Computed values

According to r²SCAN, YUPt₆ in P4/mmm, tetragonal has an interband ε2 (0.5 eV) of 9.4, an interband ε2 (0.75 eV) of 8.7, an interband ε2 (1 eV) of 10, an interband ε2 (1.25 eV) of 13, an interband ε2 (1.5 eV) of 17 and an interband ε2 (2 eV) of 22.

At the r²SCAN level, LuHfH4 in P4/mmm shows an interband ε2 (3 eV) of 8.6 and an interband ε2 (5 eV) of 7.2.

According to r²SCAN, SrLaRhO₄ in I4mm, tetragonal has an interband ε2 (0.5 eV) of 0.04, an interband ε2 (0.75 eV) of 0.00, an interband ε2 (1 eV) of 0.01, an interband ε2 (1.25 eV) of 0.30, an interband ε2 (1.5 eV) of 0.89 and an interband ε2 (2 eV) of 2.6.

At the r²SCAN level, YbNiSn in Pnma, orthorhombic shows an interband ε2 (0.5 eV) of 73, an interband ε2 (0.75 eV) of 49, an interband ε2 (1 eV) of 28, an interband ε2 (1.25 eV) of 19, an interband ε2 (1.5 eV) of 16 and an interband ε2 (2 eV) of 15.

According to r²SCAN, MgZr₆Bi in Amm2, orthorhombic has an interband ε2 (3 eV) of 15 and an interband ε2 (5 eV) of 7.8.

According to r²SCAN+rVV10, Y₂SnSe in I4₁/amd, tetragonal has an interband ε2 (0.5 eV) of 18, an interband ε2 (0.75 eV) of 17, an interband ε2 (1 eV) of 17, an interband ε2 (1.25 eV) of 16, an interband ε2 (1.5 eV) of 14 and an interband ε2 (2 eV) of 12.

At the r²SCAN+rVV10 level, BaPdAs in P6̄m2, hexagonal shows an interband ε2 (0.5 eV) of 1.2, an interband ε2 (0.75 eV) of 4.9, an interband ε2 (1 eV) of 29, an interband ε2 (1.25 eV) of 5.8, an interband ε2 (1.5 eV) of 2.3 and an interband ε2 (2 eV) of 14.

At the r²SCAN level, La₂Zn₅Al₃ in P4̄m2, tetragonal shows an interband ε2 (3 eV) of 14 and an interband ε2 (5 eV) of 7.7.

According to r²SCAN, LaMg2Cu2 in C2/m has an interband ε2 (3 eV) of 7.8 and an interband ε2 (5 eV) of 4.7.

According to r²SCAN, YPtCu in Cmcm has an interband ε2 (0.5 eV) of 87, an interband ε2 (0.75 eV) of 64, an interband ε2 (1 eV) of 37, an interband ε2 (1.25 eV) of 22, an interband ε2 (1.5 eV) of 16 and an interband ε2 (2 eV) of 12.

According to r²SCAN, Au₆GaSb₂ in C2/m, monoclinic has an interband ε2 (3 eV) of 9.5 and an interband ε2 (5 eV) of 5.0.

At the r²SCAN+rVV10 level, NbS2 in R-3m shows an interband ε2 (3 eV) of 2.6 and an interband ε2 (5 eV) of 11.

At the r²SCAN level, BaCaPt₂ in P6̄m2, hexagonal shows an interband ε2 (3 eV) of 7.9 and an interband ε2 (5 eV) of 7.4.

At the r²SCAN level, ScHf₃Zr₃N₈ in R3̄m, rhombohedral shows an interband ε2 (3 eV) of 4.6 and an interband ε2 (5 eV) of 5.4.

According to r²SCAN, Au₂Pb in Fd3̄m, cubic has an interband ε2 (0.5 eV) of 75, an interband ε2 (0.75 eV) of 99, an interband ε2 (1 eV) of 91, an interband ε2 (1.25 eV) of 44, an interband ε2 (1.5 eV) of 26 and an interband ε2 (2 eV) of 19.

According to r²SCAN, Rh₂AuSn₂ in P4/mbm, tetragonal has an interband ε2 (3 eV) of 13 and an interband ε2 (5 eV) of 11.

According to r²SCAN, NbPt₈Ga₂ in C2/m, monoclinic has an interband ε2 (0.5 eV) of 85, an interband ε2 (0.75 eV) of 45, an interband ε2 (1 eV) of 36, an interband ε2 (1.25 eV) of 32, an interband ε2 (1.5 eV) of 31 and an interband ε2 (2 eV) of 33.

At the r²SCAN level, MnFeAs in P6̄2m, hexagonal shows an interband ε2 (3 eV) of 12 and an interband ε2 (5 eV) of 9.1.

At the r²SCAN level, BaRuIn₃ in Pm3̄m, cubic shows an interband ε2 (0.5 eV) of 6.3, an interband ε2 (0.75 eV) of 6.8, an interband ε2 (1 eV) of 8.0, an interband ε2 (1.25 eV) of 12, an interband ε2 (1.5 eV) of 12 and an interband ε2 (2 eV) of 19.

According to r²SCAN, Mg₆AgGa₂ in C2/m, monoclinic has an interband ε2 (0.5 eV) of 126, an interband ε2 (0.75 eV) of 95, an interband ε2 (1 eV) of 86, an interband ε2 (1.25 eV) of 54, an interband ε2 (1.5 eV) of 34 and an interband ε2 (2 eV) of 23.

According to r²SCAN, HfMoIr₆ in P4/mmm, tetragonal has an interband ε2 (3 eV) of 28 and an interband ε2 (5 eV) of 13.

At the r²SCAN level, La₂Ni₄CuAs₃ in P4̄m2, tetragonal shows an interband ε2 (0.5 eV) of 67, an interband ε2 (0.75 eV) of 31, an interband ε2 (1 eV) of 22, an interband ε2 (1.25 eV) of 21, an interband ε2 (1.5 eV) of 20 and an interband ε2 (2 eV) of 15.

According to r²SCAN, Au₄InSn₁₂ in Im3̄, cubic has an interband ε2 (3 eV) of 13 and an interband ε2 (5 eV) of 4.1.

According to r²SCAN, NiAuZn2 in P4/mmm has an interband ε2 (0.5 eV) of 54, an interband ε2 (0.75 eV) of 15, an interband ε2 (1 eV) of 7.6, an interband ε2 (1.25 eV) of 7.5, an interband ε2 (1.5 eV) of 9.2 and an interband ε2 (2 eV) of 7.3.

According to r²SCAN, Sc₂IrPd₃Ge₄ in P4̄m2, tetragonal has an interband ε2 (3 eV) of 12 and an interband ε2 (5 eV) of 7.6.

At the r²SCAN level, Mg₂Ag₃Zn₂ in C2/m, monoclinic shows an interband ε2 (0.5 eV) of 93, an interband ε2 (0.75 eV) of 36, an interband ε2 (1 eV) of 20, an interband ε2 (1.25 eV) of 15, an interband ε2 (1.5 eV) of 13 and an interband ε2 (2 eV) of 17.

At the r²SCAN level, TiRuRhGa in F4̄3m, cubic shows an interband ε2 (0.5 eV) of 17, an interband ε2 (0.75 eV) of 14, an interband ε2 (1 eV) of 23, an interband ε2 (1.25 eV) of 29, an interband ε2 (1.5 eV) of 27 and an interband ε2 (2 eV) of 25.

According to r²SCAN, Sc₁₂Pt₆Bi in Im3̄, cubic has an interband ε2 (3 eV) of 12 and an interband ε2 (5 eV) of 9.1.

According to r²SCAN, Chevrel-phase YMo₆Se₈ has an interband ε2 (3 eV) of 13 and an interband ε2 (5 eV) of 13.

At the r²SCAN level, filled skutterudite GdFe₄P₁₂ shows an interband ε2 (0.5 eV) of 14, an interband ε2 (0.75 eV) of 5.4, an interband ε2 (1 eV) of 3.2, an interband ε2 (1.25 eV) of 1.7, an interband ε2 (1.5 eV) of 6.5 and an interband ε2 (2 eV) of 11.

At the r²SCAN level, Y₆BiS₄ in Cmcm, orthorhombic shows an interband ε2 (3 eV) of 5.2 and an interband ε2 (5 eV) of 5.1.

According to r²SCAN, Ti₄PN₃ in P6₃/mmc, hexagonal has an interband ε2 (0.5 eV) of 102, an interband ε2 (0.75 eV) of 66, an interband ε2 (1 eV) of 63, an interband ε2 (1.25 eV) of 42, an interband ε2 (1.5 eV) of 40 and an interband ε2 (2 eV) of 14.